Calculated properties

DFT (PBEsol) predicts that Cu at the coincidence boundary between W (001) and TiN (001) (one solute atom per 0.80 nm², matched at 8:9 surface cells, rotated by 45°, TiN strained by -0.2% and -0.2%) (remark: not checked against measurements; an idealized interface, with no sites tried inside the TiN) has an E<sub>seg</sub>,min (from a bulk W substitutional site, negative if bound) of -2.36 eV.

DFT (PBEsol) predicts that Mo-doped Σ5 (310)[001] symmetric tilt grain boundary of bcc W (one solute atom per 0.79 nm²) (remark: the same calculation in r2SCAN missed its lab check) has an E<sub>seg</sub>,min (from a bulk W substitutional site, negative if bound) of -0.10 eV.